According to r2SCAN ΔSCF, an O atom (neighbours Ga at 1.80 Å (which has 4 O), Ga at 1.82 Å (4 O), Zn at 1.96 Å (4 O)) in a-Ga-Zn-O (cation ratio Ga:Zn = 1:5) (non-defective cell, melt-quench realization 1) (remark: not checked against measurements; a learned potential made the glass) has an O 1s core-level shift (CLS) from the mean O binding energy in the pristine film of 0.49 eV. According to HSE06-D3(BJ)//r2SCAN+rVV10, the reaction MoF6 → MoF5* + F* at a full inhibitor layer of acetic acid (bound by AcOH + NH2* → C2H3O2* + NH3; 4.3 per nm²), less one molecule per cell, on amorphous Si3N4 film surface with NH2 and NH site densities of 4.3 and 4.3 nm⁻², respectively (in-plane cell area 1.16 nm²) (remark: not checked against measurements; its edge-sharing tetrahedra may be unusually reactive; one patch of a glass that a learned potential made; the slab has a lower form) has an apparent activation energy relative to the separated reactants of -0.19 eV, an activation energy Ea referenced to the adsorbed state of 0.50 eV, a transition-state destabilization by the inhibitor (positive if raised), inhibited minus uninhibited surface at their respective best sites of 0.37 eV and an energy of the adsorbed products relative to the separated reactants of -1.18 eV. At the ωB97M(2)//PBE0-D3(BJ) level, the gas-phase reaction CH3CH(OH)CH2NCH2 → CH3CHCHNCH2 + H2O (remark: the same calculation in ωB97M-V missed its lab check on main-group barriers) shows an activation enthalpy ΔH‡ at 298 K, one step of 263.2 kJ/mol. According to HSE06 ΔSCF on r2SCAN geometries, an O atom (of a hydroxyl; neighbours In at 2.08 Å (which has 5 O), In at 2.21 Å (6 O); H at 0.983 Å; 0.98 Å from the defect) at interstitial H (charge -1; as a hydroxyl; nearest metals In at 2.5 Å, In at 2.8 Å, In at 2.8 Å, Ga at 2.8 Å and Zn at 2.9 Å) in In-Ga-Zn oxide (amorphous, 10:1:1 metal atomic ratio) (remark: a learned potential made the glass; it may ionize in a larger cell; metals trap two of the electrons, and in HSE06 such forms are almost never as stable as charge +1; includes a lasting rearrangement of the glass; without the cell's charged background, about 0.2 eV higher per unit of positive charge) has an O 1s core-level shift (CLS) from the mean O binding energy in the pristine film of 0.74 eV. At the DFT-HSE06 level, O vacancy near the amorphous ZrO2/amorphous SiO2 interface (2.7 Å into the amorphous ZrO2 from interface 1, total charge +1, reaction: H in the O vacancy → the vacancy + H on a nearby anion) (remark: one path at one site in one model; the products have a lower arrangement; not checked against measurements) shows a backward barrier of 0.34 eV and a reaction energy, ΔE of 2.46 eV. At the DFT-r2SCAN level, an O atom (bonded to 4 In; 3.67 Å from the defect) at an O vacancy (charge 0; the missing O was bonded to 3 In; nearest metals In at 1.7 Å, In at 2.0 Å, In at 2.6 Å, In at 3.8 Å and In at 3.8 Å) in amorphous In2O3 (remark: such values missed their lab check; a learned potential made the glass; it may ionize in a larger cell) shows a ¹⁷O quadrupole coupling constant (C_Q) of -2.85 MHz and an asymmetry parameter of the nuclear quadrupole interaction of 0.79. According to optB88-vdW//rev-vdW-DF2, CH3N(C)CH2CNC adsorbed on the Co (0001) facet (remark: the same calculation in rev-vdW-DF2 missed its lab check) has a reaction energy to form it from the gases CH4, NH3 and H2 of 6.72 eV. According to HSE06 (relaxed in HSE06), F on O's site in amorphous In-Ga-Zn oxide (In:Ga:Zn = 2:1:1) (at an O site originally bonded to Zn at 1.99 Å, Zn at 2.02 Å, In at 2.15 Å, In at 2.17 Å) (remark: a learned potential made the glass; not checked against measurements; one site in one model) has a reaction energy ΔE for V_O (charge 0) + ½F2 → filled site (charge +1) with EF at the conduction band minimum (negative if favourable) of -4.65 eV and a reaction energy ΔE for V_O (charge +2) + ½F2 → filled site (charge +1) with EF at the conduction band minimum (negative if favourable) of -5.27 eV. At the scalar-relativistic MP2 level, a pair of neutral Cl and Pb atoms in vacuum (lowest-energy state found, zero impact parameter, as a function of c.m. collision energy) (remark: not checked against measurements) shows a closest-approach distance at 300 eV of 0.867 Å, a closest-approach distance at 1000 eV of 0.625 Å and a closest-approach distance at 3000 eV of 0.4356 Å. According to PBEsol ΔSCF on HSE06 geometries, a Hf atom (bonded to 6 O at 2.02 to 2.19 Å; 6.1 Å into the amorphous HfO2 from the interface) in a stack of HfO2 on GaAs(001) (Ga-term.) (remark: atoms' shifts narrowly missed their lab check; one small model of the interface; the frozen core made Hf's shifts 21% too large in test molecules) has a Hf 4f binding energy shift relative to the average inside the amorphous HfO2 of -0.05 eV, a Hf 4f binding energy shift without final-state screening, measured from the average line inside the amorphous HfO2 of -0.04 eV and a Hf 4f final-state shift vs. the mean BE inside the a-HfO2 layer of -0.01 eV. At the rev-vdW-DF2 level, a bilayer van der Waals heterostructure of MoSe2 on WSe2 with parallel alignment and AbA CaC stacking order (sites lettered from the bottom, anions in capitals, strained to a common lattice, in an applied vertical field D/ε0, positive upward, atoms held fixed, steps are vacuum above minus below, without the applied field's own drop) (remark: not checked against measurements) shows a potential step under an external out-of-plane electric field of -2 V/nm of -2258.9 mV, a potential step under an external out-of-plane electric field of -1 V/nm of -1122.7 mV, a potential step under an external out-of-plane electric field of -0.4 V/nm of -440.9 mV, a potential step under an external out-of-plane electric field of 0 V/nm of 13.1 mV, a potential step under an external out-of-plane electric field of 0.4 V/nm of 467.4 mV and a potential step under an external out-of-plane electric field of 1 V/nm of 1148.7 mV. According to r2SCAN+rVV10, single Hf atom on freestanding pristine monolayer ZrS2 in the 1T phase (as adsorbed, periodic sheet model with 48 atoms) has a HOMO level, with the atom-side vacuum level as zero of -5.10 eV and an energy of the lowest unoccupied state referenced to the atom-side vacuum level of -4.74 eV.